formula & symmetry & method & undoped Seebeck coefficient along the best-conducting direction at 600 K [μV K⁻¹] & undoped Seebeck coefficient along the best-conducting direction at 900 K [μV K⁻¹] & Seebeck coefficient α without doping (second most conductive axis, T = 600 K) [μV K⁻¹] & Seebeck coefficient α without doping (second most conductive axis, T = 900 K) [μV K⁻¹] & undoped Seebeck coefficient along the third-best conducting direction at 600 K [μV K⁻¹] & undoped Seebeck coefficient along the third-best conducting direction at 900 K [μV K⁻¹] \\
\hline
monoclinic strontium bismuth oxide SrBiO$_{3}$ & C2/m & HSE06 + SOC & -401 & -275 & 10 & -8 & -554 & -352 \\